DFT results

We ran DD-RSH-CAM on Na on Sc's site in ScAl7N8 (Cm) (an ordered alloy) and found that its (+/4+) thermodynamic transition level above the valence band edge is 0.85 eV, its (+/4+) thermodynamic transition level below the conduction band edge is 5.16 eV, its (0/+) thermodynamic transition level above the valence band edge is 1.74 eV, its donor ionization energy (0/+) is 4.26 eV, its acceptor ionization energy (-/0) is 2.25 eV and its (-/0) thermodynamic transition level below the conduction band edge is 3.76 eV. When Ti-alloyed polar Pca2₁ Hf$_{0.25}$Zr$_{0.75}$O$_{2}$ with Ti on 3.12% of cation sites (zero pressure, single Zr$_{24}$Hf$_{7}$TiO$_{64}$ SQS realization, uniform (no nucleation or domain walls) switching via Pbcm with through-plane O displacement past the cations) is calculated with r2SCAN+rVV10, the mean anion shift relative to the cation sublattice is 0.699 angstrom and the effective anion charge averaged over the switching path is -2.03 e. When an O atom (bonded to 1 In and 2 Ga; 1.81 Å from the defect) at interstitial H (charge -1; as a hydroxyl; nearest metals Ga at 2.5 Å, Ga at 2.5 Å, Ga at 2.7 Å, Ga at 2.9 Å and Zn at 2.9 Å) in In-Ga-Zn oxide (amorphous, 1:4:1 metal atomic ratio) is calculated with LAK on r2SCAN geometries (remark: such values missed their lab check; a learned potential made the glass; metals trap two of the electrons, and in HSE06 such forms are almost never as stable as charge +1; includes a lasting rearrangement of the glass), the C_Q(¹⁷O) is 3.97 MHz. We ran HSE06 ΔSCF on r2SCAN+rVV10 geometries on a surface O atom (bonded to 2 Al, and to Mg of the adsorbate; level with the adsorbate-free surface's top heavy atom; one of 2 alike) beside the adsorbed product of the step O-H* + O-Mg(C5H5)* → (O)2Mg* + CpH (earlier: MgCp2 binds at O-H and loses Cp as CpH) on hydroxylated alpha-phase Al$_{2}$O$_{3}$ (0001) with 15.3 × 10¹⁴ bridging OH groups per cm² (adsorbed at an areal density of 0.73/nm²) (remark: its lab check passed, but had no case like this; the product may have lower forms) and found that its O 1s BE (vs. E$_{vac}$ of the adsorbate-free surface, one-point calibration to experiment) is 533.31 eV and its O 1s core-level shift with respect to the substrate line is -0.85 eV.